| crystal | system | theory | remark | atoms-in-molecules (AIM) charge on the Ta undergoing attack [e] | Bader charge on the leaving N atom [e] |
|---|---|---|---|---|---|
| non-crystalline Ta₃N₅ | reaction Ta-N + H2 → Ta-H + H-N of one molecule with one Ta-N bond, d(Ta–N) = 2.01 Å, chosen as typical, attacked TaN_6 site, leaving N coordinated by 4 Ta (87°, 94°, 152° to the bond), clean host, no molecule yet | r2SCAN+rVV10 | a learned potential made the glass | 2.51 | -1.52 |